DFT results

[r²SCAN+rVV10] C20H12CuN2O4 (C2/c): E_exf per unit area = 14.8 meV/Å^2, energy cost per atom of exfoliating a layer = 29 meV/atom, monolayer IP = 5.00 eV, E_vac − E_CBM (monolayer) = 3.34 eV
[r²SCAN+rVV10] V2P4S13 (P-1): E_exf per unit area = 11.9 meV/Å^2, energy cost per atom of exfoliating a layer = 48 meV/atom, monolayer IP = 5.81 eV, E_vac − E_CBM (monolayer) = 4.92 eV
[r²SCAN+U+rVV10] NaMn3Cl8 (C2/m): E_exf per unit area = 11.5 meV/Å^2, energy cost per atom of exfoliating a layer = 46 meV/atom, exfoliation energy E_exf referenced to a more stable stacking sequence = 11.9 meV/Å^2, monolayer IP = 7.10 eV
[r²SCAN+rVV10] SbP (C2/m): E_exf per unit area = 25.0 meV/Å^2, energy cost per atom of exfoliating a layer = 118 meV/atom, monolayer DOS at E_F = 0.12 per eV per atom, monolayer work function = 4.60 eV, layer thickness z_max − z_min from atomic coordinates = 2.70 angstrom
[r²SCAN+rVV10] Hg2PBr (Pmma): E_exf per unit area = 87.5 meV/Å^2, energy cost per atom of exfoliating a layer = 356 meV/atom, interlayer binding energy without relaxation of the isolated layer = 110.8 meV/Å^2, monolayer IP = 6.74 eV
[r²SCAN+rVV10] C6H5O7PSSn2 (P-1): E_exf per unit area = 13.2 meV/Å^2, energy cost per atom of exfoliating a layer = 31 meV/atom, interlayer binding energy without relaxation of the isolated layer = 16.0 meV/Å^2
[r²SCAN+rVV10] Ti2CBi (Pmmn): E_exf per unit area = 30.4 meV/Å^2, energy cost per atom of exfoliating a layer = 50 meV/atom, monolayer DOS at E_F = 0.38 per eV per atom, monolayer work function = 4.15 eV, layer thickness z_max − z_min from atomic coordinates = 7.50 angstrom
[r²SCAN+rVV10] MnTeSe4 (P2/m): E_exf per unit area = 20.8 meV/Å^2, energy cost per atom of exfoliating a layer = 85 meV/atom, monolayer work function = 5.28 eV, net magnetic moment of the monolayer = 3 μB per formula unit, layer thickness z_max − z_min from atomic coordinates = 3.15 angstrom
[r²SCAN+rVV10] WMoSe4 (Cmm2): E_exf per unit area = 20.9 meV/Å^2, energy cost per atom of exfoliating a layer = 66 meV/atom, exfoliation energy E_exf referenced to a more stable stacking sequence = 22.5 meV/Å^2, monolayer IP = 5.47 eV
[r²SCAN+U+rVV10] FeSi2O6 (C2/c): E_exf per unit area = 14.4 meV/Å^2, energy cost per atom of exfoliating a layer = 19 meV/atom, monolayer IP = 8.39 eV, E_vac − E_CBM (monolayer) = 6.76 eV
[r²SCAN+rVV10] AgAsP2Se6 (R-3): E_exf per unit area = 16.4 meV/Å^2, energy cost per atom of exfoliating a layer = 59 meV/atom, exfoliation energy E_exf referenced to a more stable stacking sequence = 16.9 meV/Å^2, monolayer IP = 5.68 eV, E_vac − E_CBM (monolayer) = 3.97 eV
[r²SCAN+rVV10] Ta2VSe2S4 (Cm): E_exf per unit area = 21.3 meV/Å^2, energy cost per atom of exfoliating a layer = 68 meV/atom, exfoliation energy E_exf referenced to a more stable stacking sequence = 21.8 meV/Å^2